Computed values

SnS3 (P21/m) was studied in r²SCAN+rVV10, where its formation energy equals -0.21 eV per atom.
monoclinic double perovskite NbSmSr2O6 was studied in DFT-HSE06, where its formation energy equals -3.14 eV per atom.